Computed values

1. wurtzite GaN with 4.17% B on the cation sublattice, (0001) epitaxial film, +3% biaxial strain, alloy modeled by one Ga$_{46}$B$_{2}$N$_{48}$ SQS: r2SCAN (remark: not checked against measurements) electromechanical coupling kt² 3.2 %
2. single Au atom on freestanding 1H-WS$_{2}$ monolayer with two adjacent S vacancies in the top S layer: HSE06+rVV10 on r2SCAN+rVV10 geometries (remark: the same calculation in r2SCAN+rVV10 missed its lab check) binding energy (at its deepest site, against the free atom, positive if bound) 3.11 eV, energy relative to the free atom (at the transition state for passing through) 2.65 eV, energy relative to an adatom on the pristine sheet (at its deepest site) -2.38 eV, energy relative to an adatom on the pristine sheet (at the transition state for passing through) 3.38 eV
3. the gas-phase dissociation BiOCl⁻ → BiCl⁻ + O: ωB97M-V//ωB97X-D3(BJ) (remark: not checked against measurements) dissociation energy at 0 K 3.67 eV
4. gas-phase reaction Al(CH3)Cl2 → AlCl + CH3Cl: r2SCAN-D4//PBE0-D3(BJ) (remark: the same calculation in ωB97M-V missed its lab check on main-group barriers; the program warned about an electronic state) activation enthalpy at 298 K (one step) 415.6 kJ/mol